DFT results

## monoclinic ZrO2, defect pair of a La substitutional on Zr and a F substitutional on O, charge 0, on the O site with 3 Zr at 2.05 to 2.16 Å, atom: Zr with 6 O at 2.06 to 2.18 Å and 1 F at 2.19 Å, 2.2 Å from the defect
r2SCAN ΔSCF results
remark: such values missed their lab check, which had only other elements
Zr 3d core-level binding energy shift from the defect-free crystal: 0.30 eV
initial-state component of the zirconium 3d XPS chemical shift, referenced to the defect-free host: 0.27 eV
screening contribution to the Zr 3d binding-energy shift with respect to the pristine crystal: 0.03 eV

## hexagonal La2O3 (space group P-3m1), Zr on La's site next to a vacancy of La, charge -2, atom: Zr with 5 O at 2.00 to 2.17 Å, part of the defect
PBEsol ΔSCF on r2SCAN geometries results
remark: such values missed their lab check, which had only other elements
Zr 3d BE shift referenced to the zirconium-on-lanthanum defect with charge +1: -0.57 eV